DFT results

When orthorhombic LaInO3 in Pnma is calculated with DD-r2SCANH with spin-orbit coupling, the excess of the least direct gap over the band gap by DD-r2SCANH is 0.00 eV.